Computed values

SiC (P3m1) (uniaxial strain ∥ [11̄00]: +1%) was studied in PBEsol, where its lattice constant a equals 3.105 Å, its lattice constant c equals 7.829 Å, its density equals 3.074 g/cm³, its mean distance to the nearest neighbour equals 1.799 Å, its shortest distance from Si to its first shell of neighbours equals 1.887 Å and its longest distance from Si to its first shell of neighbours equals 1.914 Å. As measured, unstrained SiC (α (hexagonal), P63mc) has a density of 3.217 g/cm³.
Within PBEsol, ordered In₀.₅Al₀.₅P (P3m1) (-4.5% (0001) biaxial strain) is found to have a lattice constant a of 3.817 Å, a lattice constant c of 6.751 Å, a density of 3.973 g/cm³, a mean distance to the nearest neighbour of 2.373 Å, a shortest distance from Al to its first shell of neighbours of 2.346 Å and a longest distance from Al to its first shell of neighbours of 2.347 Å.